galena (PbS) (Fm-3m), (110) surface, 8.3 Å film by DFT (PBEsol) → electron affinity (EA) 3.38 eV [measured: PbS (Fm-3m): electron affinity 4.6 eV (300 K)]